First-principles data

Cs2AgInBr5Cl (I4mm) by MACE-MPA-0 (machine-learned potential) (remark: doubtful: the cell and its end members may not have kept one structure) => formation energy referenced to the Fm-3m phases of Cs2AgInBr6 and Cs2AgInCl6 2.766 meV atom⁻¹
Ag1 Br2 Cl4 Cs2 In1 (I4/mmm, tetragonal) by RPBE (remark: doubtful: the cell and its end members may not have kept one structure) => formation energy referenced to the Fm-3m phases of Cs2AgInBr6 and Cs2AgInCl6 5.227 meV atom⁻¹